Simulation summary

triclinic C19H15FO2 (P-1, #2)
functional: r2SCAN+rVV10 shifted to the HSE06 gap
photon energy at which the direct absorption coefficient reaches 1 μm⁻¹: 3.57 eV
theoretical offset of the absorption onset above the band gap: 0.01 eV
photon energy at which the direct absorption coefficient reaches 10 μm⁻¹: 4.04 eV
direct-transition absorption coefficient α(589 nm): 0.00 per μm
ideal solar cell efficiency for a 0.5 μm thick absorber with direct absorption only: 0.9 %

monoclinic Ag2Zn(SCN)4 (C2/c, #15)
functional: r2SCAN shifted to the HSE06 gap
photon energy at which the direct absorption coefficient reaches 1 μm⁻¹: 4.33 eV
theoretical offset of the absorption onset above the band gap: 0.07 eV
photon energy at which the direct absorption coefficient reaches 10 μm⁻¹: 4.71 eV
direct-transition absorption coefficient α(589 nm): 0.00 per μm
ideal solar cell efficiency for a 0.5 μm thick absorber with direct absorption only: 0.0 %

C9H12N2O5 (P21)
functional: r2SCAN+rVV10 shifted to the HSE06 gap
photon energy at which the direct absorption coefficient reaches 1 μm⁻¹: 4.08 eV
theoretical offset of the absorption onset above the band gap: 0.14 eV
photon energy at which the direct absorption coefficient reaches 10 μm⁻¹: 4.08 eV
direct-transition absorption coefficient α(589 nm): 0.00 per μm
ideal solar cell efficiency for a 0.5 μm thick absorber with direct absorption only: 0.0 %

triclinic C10H18N8O14U (P-1, #2)
functional: r2SCAN+rVV10 shifted to the HSE06 gap
photon energy at which the direct absorption coefficient reaches 1 μm⁻¹: 3.80 eV
theoretical offset of the absorption onset above the band gap: 0.15 eV
photon energy at which the direct absorption coefficient reaches 10 μm⁻¹: 5.04 eV
direct-transition absorption coefficient α(589 nm): 0.00 per μm
ideal solar cell efficiency for a 0.5 μm thick absorber with direct absorption only: 0.2 %

monoclinic K2In2GeO6 (C2/m, #12)
functional: r2SCAN shifted to the HSE06 gap
photon energy at which the direct absorption coefficient reaches 1 μm⁻¹: 4.60 eV
theoretical offset of the absorption onset above the band gap: 0.66 eV
photon energy at which the direct absorption coefficient reaches 10 μm⁻¹: 5.12 eV
direct-transition absorption coefficient α(589 nm): 0.00 per μm
ideal solar cell efficiency for a 0.5 μm thick absorber with direct absorption only: 0.0 %

tetragonal BaLa2Cr2O7 (I4/mmm, #139)
functional: r2SCAN+U shifted to the HSE06 gap
photon energy at which the direct absorption coefficient reaches 1 μm⁻¹: 4.17 eV
theoretical offset of the absorption onset above the band gap: 0.46 eV
photon energy at which the direct absorption coefficient reaches 10 μm⁻¹: 4.82 eV
direct-transition absorption coefficient α(589 nm): 0.00 per μm
ideal solar cell efficiency for a 0.5 μm thick absorber with direct absorption only: 0.0 %

rhombohedral RbGdSeS (R3m, #160)
functional: r2SCAN+rVV10 shifted to the HSE06 gap
photon energy at which the direct absorption coefficient reaches 1 μm⁻¹: 3.27 eV
theoretical offset of the absorption onset above the band gap: 0.39 eV
photon energy at which the direct absorption coefficient reaches 10 μm⁻¹: 3.57 eV
direct-transition absorption coefficient α(589 nm): 0.00 per μm
ideal solar cell efficiency for a 0.5 μm thick absorber with direct absorption only: 2.7 %

monoclinic Mg2P2Se6 (C2/m, #12)
functional: r2SCAN+rVV10 shifted to the HSE06 gap
photon energy at which the direct absorption coefficient reaches 1 μm⁻¹: 3.45 eV
theoretical offset of the absorption onset above the band gap: 0.56 eV
photon energy at which the direct absorption coefficient reaches 10 μm⁻¹: 3.74 eV
direct-transition absorption coefficient α(589 nm): 0.00 per μm
ideal solar cell efficiency for a 0.5 μm thick absorber with direct absorption only: 1.7 %

orthorhombic Cs3Cu2Cl5 (Pnma, #62)
functional: r2SCAN+rVV10 shifted to the HSE06 gap
photon energy at which the direct absorption coefficient reaches 1 μm⁻¹: 4.56 eV
theoretical offset of the absorption onset above the band gap: 0.32 eV
photon energy at which the direct absorption coefficient reaches 10 μm⁻¹: 5.61 eV
direct-transition absorption coefficient α(589 nm): 0.00 per μm
ideal solar cell efficiency for a 0.5 μm thick absorber with direct absorption only: 0.0 %

monoclinic KBCF6 (P21/c, #14)
functional: r2SCAN shifted to the HSE06 gap
photon energy at which the direct absorption coefficient reaches 1 μm⁻¹: 9.56 eV
theoretical offset of the absorption onset above the band gap: 0.36 eV
photon energy at which the direct absorption coefficient reaches 10 μm⁻¹: 10.14 eV
direct-transition absorption coefficient α(589 nm): 0.00 per μm
ideal solar cell efficiency for a 0.5 μm thick absorber with direct absorption only: 0.0 %

alpha-lithium praseodymium tungstate
functional: r2SCAN shifted to the HSE06 gap
remark: 4f levels left out
photon energy at which the direct absorption coefficient reaches 1 μm⁻¹: 5.16 eV
theoretical offset of the absorption onset above the band gap: 0.14 eV
photon energy at which the direct absorption coefficient reaches 10 μm⁻¹: 5.49 eV
direct-transition absorption coefficient α(589 nm): 0.00 per μm
ideal solar cell efficiency for a 0.5 μm thick absorber with direct absorption only: 0.0 %

CaBeF4 (I41/amd)
functional: r2SCAN shifted to the HSE06 gap
photon energy at which the direct absorption coefficient reaches 1 μm⁻¹: 10.65 eV
theoretical offset of the absorption onset above the band gap: 0.29 eV
photon energy at which the direct absorption coefficient reaches 10 μm⁻¹: 11.17 eV
direct-transition absorption coefficient α(589 nm): 0.00 per μm
ideal solar cell efficiency for a 0.5 μm thick absorber with direct absorption only: 0.0 %